Calculated properties

Q: What does RPBE//rev-vdW-DF2 give for the reaction Co(tmeda)Cl2* → Co(tmeda)Cl* + Cl* on Co/Si-terminated CoSi(100) precovered with 3.8 I per nm² (1.56 nm² cell, tmeda: tetramethylethylenediamine) (remark: the search may have missed a lower arrangement of the layer; the clean surface was searched harder than the layer; it binds differently on the clean surface)?
A: The transition-state destabilisation relative to the clean surface, both energies referenced to the gas (positive = less stable) is 1.56 eV.

Q: What does rev-vdW-DF2 give for COOH adsorbed on Rh(211) precovered with 5.6 Cl per nm² (1.07 nm² cell) (remark: the layer rearranges into a higher form than its reference, and a lower one may exist)?
A: The adsorbate net charge from Bader charge analysis is -0.20 e, the adsorption-induced work function change is 0.18 eV and the maximum harmonic vibrational wavenumber of the adsorbate is 3471 cm-1.

Q: What does HSE06+rVV10 on r2SCAN+rVV10 geometries give for one Y atom on free-standing pristine monolayer 1H-MoTe2 (remark: the same calculation in r2SCAN+rVV10 missed its lab check; at its deepest site the atom has taken the place of one Mo, which it pushed off)?
A: The binding energy at the most stable site, relative to the free atom (positive = bound) is 3.94 eV.

Task: estimate the HSE06 on r2SCAN geometries result for an O atom (bonded to 4 In; 3.50 Å from the defect) (the lower in coupling of 2 such) at an O vacancy (charge +2; the missing O was bonded to 3 In; nearest metals In at 2.2 Å, In at 2.3 Å, In at 2.4 Å, In at 3.1 Å and In at 3.2 Å) in amorphous In2O3 (remark: such values missed their lab check; a learned potential made the glass).
Answer: NQCC C_Q for ¹⁷O -3.05 MHz